Calculated properties

## FeNaO3 (space group Pm-3m)
r2SCAN+U results
largest atom-resolved magnetic moment: 3.17 μ_B
saturation magnetic polarisation Js: 1.01 T
absolute value of the spin polarization at EF: 50 %
FM stabilisation energy against the most favourable competing order: 114 meV per magnetic atom

## Au6Cd11Sr2 (space group R-3m)
DFT-r2SCAN results
V/N: 21.8 Å³ per atom

## SnO (tin(II) oxide) (space group Pbca)
r2SCAN+rVV10 results
E_f: -1.40 eV atom⁻¹
experiment: SnO (tetragonal, P4/nmm): formation enthalpy = -286 kJ/mol

## CaPdF6 (space group R-3)
DFT-HSE06 results
computed energy gap: 4.49 eV

## LiZnCrF6 (space group P312)
r2SCAN+U results
crystal density: 3.96 g/cm^3
signed distance to the hull of all other phases (positive above): 28 meV/atom

## B2LuNi (space group Pnma)
DFT-PBE results
V/N: 11.2 Å³ per atom

## CaF6Ge (space group Imma)
DFT-HSE06 results
computed smallest valence-to-conduction band separation at the same k-point: 6.87 eV

## Ni2Se3Tl (space group R-3m)
DFT-PBE results
net magnetization: 0.00 μB per atom

## α-aluminum orthoarsenate
DFT-r2SCAN results
net magnetization: 0.00 μB per atom

## TiCoB (space group P-62m)
DFT-r2SCAN results
bulk modulus B0: 252 GPa

## gamma′-Ni3Al (space group Pm-3m)
DFT-r2SCAN results
shear modulus: 102 GPa
Young's modulus E: 261 GPa
experiment: shear modulus = 77.8 GPa (L1_2), Young's modulus = 200 GPa

## K3NaS2 (space group P-4m2)
DFT-r2SCAN results
crystal density: 1.80 g/cm^3
signed distance to the hull of all other phases (positive above): 52 meV/atom